Simulation summary

formula	symmetry	functional	zz component of the Bi electric-field-gradient tensor in its principal axis system [×10²¹ V/m²]	EFG asymmetry parameter η at the Bi site	magnitude of the Bi quadrupole coupling constant [MHz]	highest pure quadrupole resonance frequency of bismuth [MHz]	zz component of the In electric-field-gradient tensor in its principal axis system [×10²¹ V/m²]	EFG asymmetry parameter η at the In site
Bi2 In1 Se6 Tl3	C2/m, monoclinic	r2SCAN+rVV10	1.10	0.51	11.2	1.83	1.82	0.35